Simulation summary

| Compound | Space group | System | Method | Remark | Result |
|---|---|---|---|---|---|
| clean alpha-Al2O3 (0001) | - | ordered monolayer of the phosphonic acid C6H7O3P (R-PO(OH)2 → RPO3H* + H*, R = phenyl, H* on a surface anion), Γ = 2.56 molecules nm⁻², 1/cell | BEEF-vdW on rev-vdW-DF2 geometries | this kind of calculation missed its lab check; such changes were mostly too negative; protons moved, so the layer isn't quite the equation's product; includes a rearrangement of the surface | Φ_coated − Φ_uncoated (step in E_vac at zero band bending) -0.46 eV |
| beta-Si3N4 | P6_3/m, no. 176 | Hf_{Si} center, lowest formation energy configuration for each q | HSE | the supercell may bias an open shell's anisotropy; not checked against measurements | lowest principal value of the elastic dipole tensor for q = -1, E_F = E_VBM (positive = expansive) 12.9 eV; middle eigenvalue of the elastic dipole tensor, charge state -1, E_F at the valence band maximum (positive for lattice expansion) 25.5 eV; highest elastic dipole principal value for the defect with charge -1, Fermi level at the top of the valence band (expansion positive) 28.2 eV |
| the aqueous equilibrium [TiF6]²⁻ + F⁻ ⇌ [TiF7]³⁻ | - | - | r2SCAN-D4/SMD//B3LYP-D4 with no outer waters | the same calculation in ωB97M-V/SMD missed its lab check; the method's mean absolute error on like measurements is 8.8 log units | log10 K_assoc at T = 25 °C -15.8 |
| amorphous In-Ga-Zn oxide (In:Ga:Zn = 1:1:4) | - | O atom (bonded to 4 Zn; 3.16 Å from the defect) at an O vacancy holding one H (charge +1; as H on metal; the missing O was bonded to 1 Ga and 2 Zn; nearest metals Ga at 1.7 Å, Zn at 1.9 Å, Zn at 2.9 Å, Ga at 3.4 Å and Zn at 3.4 Å) | HSE06 on r2SCAN geometries | such values missed their lab check; a learned potential made the glass | ¹⁷O quadrupole coupling constant (C_Q) 1.59 MHz |
| 4H-SiC(0001), with one H on each top Si atom, after adsorbing 1.0 HCl per nm² | - | reaction HCl(g) → HCl(surface, split or whole), lateral cell area of 0.98 nm² | r2SCAN+rVV10 | this method missed its lab check on metals; a rebuilt layer, which a real surface needn't reach; on the hexagonally stacked one of this polytype's two terraces | average reaction energy from zero to this coverage 0.36 eV |
| low-density amorphous structure of InGaZnO4 at 4.75 grams per cubic centimetre | - | In atom (with a share of the trapped electrons; neighbours O at 2.09, 2.15 and 2.18 Å; nearest metal Zn at 2.79 Å; 1.62 Å from the defect) at an O vacancy (charge 0; the missing O was bonded to 1 In, 1 Ga and 1 Zn; nearest metals In at 1.6 Å, Ga at 1.7 Å, Zn at 1.8 Å, In at 3.7 Å and Zn at 4.0 Å) | r2SCAN ΔSCF | not checked against measurements; a learned potential made the glass | In 3d chemical shift in binding energy, referenced to the average of all In sites in the defect-free film 0.16 eV |
| Si_2O≡Si dangling bond near the interface in Si(001)/SiO2/HfO2 | - | 0.6 Å into the Si from interface 1, the upper (001) face of Si against SiO2, total charge 0, reaction: Si-H + HCl → Si-Cl + H2 | r2SCAN + transition-state theory with a kT/h prefactor | one path at one site in one model; not checked against measurements | log10 k_f (k_f in s⁻¹, ZPE-corrected) at 125 °C -20.5; log10 k_f (k_f in s⁻¹, ZPE-corrected) at 400 °C -6.6 |
| a 2-atom Au cluster on bare Ge(100), with buckled dimers (p(2×2)) | - | lowest form found, unreacted with the surface | GGA-PBEsol | the same calculation in r2SCAN+rVV10 missed its lab check; may include a change of the surface itself | island binding energy per atom with respect to well-separated adatoms (> 0 if bound) 0.10 eV; detachment energy of one atom to an isolated adatom 0.19 eV; formation energy per atom with respect to bulk metal 0.66 eV; E_b/n relative to isolated gas-phase atoms (positive = bound) 3.07 eV |
| Si | - | H_{i}-Fe_{i} associate, q = +2, point group Cs | RPBE at r2SCAN's lattice | further local modes may be missing | H–Si separation averaged over 2 neighbours of the defect's hydrogen atom (64-site supercell, single-k-point sampling) 1.601 Å |
| nickel impurity at the CSL Σ9 (221)[1-10] symmetric tilt boundary in fcc silver | - | 1 solute atom per 0.76 nm² | r²SCAN | not checked against measurements | surface segregation energy from a substitutional site in bulk Ag, solute left at its as-cleaved site (negative if bound) 0.32 eV |
| Si-terminated fluorite NiSi2(111) / 4 atomic planes of bcc Ta(110) / Si-terminated fluorite NiSi2(111) junction | - | bottom layer first, near-coincidence cell with 5, 8 and 5 surface unit cells, strain no more than 1.2%, twist angles between neighbouring crystals' close-packed directions θ_1 = 25°, θ_2 = 25°, parallel lead orientations (no twin) | PBEsol + Landauer transport | the same calculation in r2SCAN missed its lab check on sharp joins of pure metals; an idealized interface | specific resistance 3.44 fΩ m²; mean electron reflectivity 68.0 %; Landauer conductance per unit cross-sectional area 0.1976 ×10¹⁵ S/m² |
| tricarbonyl(1,3-cyclohexadiene)ruthenium adsorbed on amorphous SiO2 with 4.1 F per nm² | - | coverage 0.69 per nm², intact | r2SCAN+rVV10 | not checked against measurements; one small patch, and a learned potential made the glass; the surface is metastable, as it has a lower form | energy of adsorption, negative when adsorption is favorable -0.77 eV |
| Σ3 [1-10] (110)/(114) asymmetrical tilt grain boundary in diamond-structure carbon | - | - | r²SCAN | not checked against measurements; may depend on the cell's size | work of separation relative to the crystal's relaxed free surfaces 9.40 J/m^2 |
| pair of neutral Na and Cs atoms in vacuum | - | ΔE = E_pair − ΣE_atom, lowest electronic state identified | scalar-relativistic ωB97M-V | not checked against measurements | pair interaction energy at an interatomic distance of 2 Å 4.150 eV; pair interaction energy at an interatomic distance of 2.2 Å 2.190 eV; pair interaction energy at an interatomic distance of 2.4 Å 1.101 eV; pair interaction energy at an interatomic distance of 2.6 Å 0.439 eV; pair interaction energy at an interatomic distance of 2.8 Å -0.001 eV; pair interaction energy at an interatomic distance of 3 Å -0.302 eV |
| Ni-doped polar orthorhombic Hf0.5Zr0.5O2 (Pca2₁) with Ni on 9.38% of cation sites and charge-compensating vacancies on 4.69% of O sites | - | σ = 0, single SQS configuration, Zr15Hf14Ni3O61 | r2SCAN+rVV10 | - | average volume per cation 33.21 Å3; mean polar displacement of the anions from their fluorite sites 0.237 Å; total magnetization of the cell, spin only, initialized ferromagnetically 6 μ_B |
| Y2Ir3Si5 | Ibam, no. 72 | r2SCAN-relaxed structure, c < a < b | r2SCAN + SOC | - | G/A (ballistic) across (001) 0.212 ×10¹⁵ S/m²; G/A (ballistic) across (100) 0.197 ×10¹⁵ S/m²; G/A (ballistic) across (010) 0.190 ×10¹⁵ S/m²; G/A (ballistic) across (110) 0.203 ×10¹⁵ S/m²; G/A (ballistic) across (101) 0.209 ×10¹⁵ S/m²; G/A (ballistic) across (011) 0.213 ×10¹⁵ S/m² |